With hybrid DFT (HSE06), we obtain for NaAlTe<sub>2</sub> (sodium aluminum telluride) [I-42d, no. 122] a computed energy band gap of 3.1 eV. Calculations on intermetallic Cu<sub>2</sub>Al<sub>3</sub> [P-3m1, no. 164] with DFT (r2SCAN) yield an enthalpy of formation of -0.2 eV atom⁻¹. Calculations on CsBaAu3 [Pm-3m] with r2SCAN+rVV10 yield an atomic volume of 45 Å3/atom. With DFT (r2SCAN), we obtain for Na<sub>2</sub>SbO<sub>3</sub> [C2/m, no. 12] a magnetic moment of 0.0 Bohr magnetons per atom.